Calculated properties

Crystal & Space group & Case & Functional & Strain along the (10$\bar{1}$0) plane normal [%] \\
\hline
W$_{7}$Co$_{6}$ & R$\bar{3}$m, rhombohedral & ε$_{biax}$ = +2.4% in the (10$\bar{1}$0) plane & r2SCAN & -1.974 \\